First-principles data

## In1 N6 Sc2 Y3 (C2/m), uniaxially strained by +3.6% along [010], zero transverse strain
TPSSh results
calculated smallest valence-to-conduction band gap at the same k-point: 1.368 eV